Calculated properties

crystal; symmetry; case; functional; remark; work function [eV]
Pd2AuBi; -; (110) film, about 9 Å thick; DFT (LDA); -; 4.79
Ni3InAl2; P4/mmm; (110) surface, 8.3 Å film; DFT-r2SCAN; -; 4.67
(010)-oriented PtSn4-type IrSn4 surface; -; film thickness 23.0 Å; HISS; -; 4.63
(010)-oriented Sr2PdNiAs4 surface; Amm2, No. 38; film thickness 11.1 Å; DFT-r2SCAN; -; 3.60
Au4CuGa; Cmmm; (010) surface, 10.9 Å film; DFT-PBEsol; -; 5.03
(11-20)-oriented Ba2SrAg surface; R3m, No. 160; film thickness 6.8 Å; HISS; -; 2.46
(001)-oriented YbNi4P2 surface; P42/mnm, No. 136; film thickness 7.1 Å; DFT-HSE06; -; 4.21
(11-20)-oriented Pt2Pd7 surface; P-31m, No. 162; film thickness 9.5 Å; HISS; -; 5.19
(100)-oriented RuAl3 surface; P42/mnm, No. 136; film thickness 9.7 Å; HSEsol; -; 4.14
NiCu5; P-3m1; (10-10) surface, 4.3 Å film; r2SCAN+rVV10; -; 4.66
(101)-oriented TiNiSi2 surface; P4/nmm, No. 129; film thickness 9.8 Å; vdW-DF3-opt1; -; 4.97
(001)-oriented Ag8Al surface; I4/mmm, No. 139; film thickness 6.1 Å; HISS; -; 4.22
(001)-oriented TiBi4 surface; C2/c, No. 15; film thickness 6.8 Å; DFT-r2SCAN; doubtful: the cells may differ in a second way, such as a distortion that only some of them made, so their differences needn't come from the stated change; 4.28
ScTeSe4; C2/m, No. 12; 2D sheet, 3-layer slab; r2SCAN+D3(BJ); doubtful: the cells may differ in a second way, such as a distortion that only some of them made, so their differences needn't come from the stated change; 5.96
(100)-oriented La2Ni2In surface; P4/mbm, No. 127; film thickness 7.5 Å; DFT-PBEsol; -; 2.67
NbCoSi; P4/nmm; (001) surface, 18.5 Å film; vdW-DF-cx; -; 3.54
(100)-oriented CoPt2Cu4 surface; Immm, No. 71; film thickness 5.3 Å; r2SCAN+rVV10; -; 4.68
(010)-oriented PtPdTeSe3 surface; Pc, No. 7; film thickness 6.0 Å; DFT-PBEsol; -; 4.59
(110)-oriented MgSc3Pd2 surface; P4/mmm, No. 123; film thickness 4.7 Å; r2SCAN+D3(BJ)-ATM; -; 3.56
(100)-oriented Pd3Au surface; I4/mmm, No. 139; film thickness 9.8 Å; v2-sregTM; -; 5.19
(100)-oriented Ta4W surface; I4/m, No. 87; film thickness 10.9 Å; DFT (LDA); -; 3.92
(10-10)-oriented Sc3Pt4In surface; R-3m, No. 166; film thickness 4.0 Å; r2SCAN+SOC; -; 3.53
(10-11)-oriented NiCu surface; R-3m, No. 166; film thickness 8.5 Å; DFT-r2SCAN; -; 4.60
(100)-oriented Ca5LaN4 surface; C2/m, No. 12; film thickness 15.2 Å; DFT-PBEsol; -; 3.07
(100)-oriented CaMnAsH surface; P4/nmm, No. 129; film thickness 7.6 Å; DFT (LDA); doubtful; 3.39
(0001)-oriented D024 ZrPd3 surface; P63/mmc, No. 194; film thickness 20.7 Å; DFT-PBEsol; -; 4.69
(010)-oriented Sc3Co2Si4 surface; C2/m, No. 12; film thickness 7.8 Å; DFT-PBEsol; -; 4.30
Rh8Pt; -; film with its surfaces parallel to the (110) planes, ~11 Å slab cut parallel to {100} of the cubic parent structure, with Ir occupying the outermost Rh sites; EV93; -; 4.99
(10-10)-oriented ScHf2Rh4Zn surface; R-3m, No. 166; film thickness 5.2 Å; DFT-HSE06; -; 3.73
Ir3Si; I4/mcm; (101) surface, 8.7 Å film; vdW-DF2; -; 5.12
(110)-oriented AgIn4 surface; I4/mmm, No. 139; film thickness 9.3 Å; DFT-HSE06; -; 4.00
V5Se2S2; C2/m; (001) surface, 19.3 Å film; DFT (LDA); -; 3.96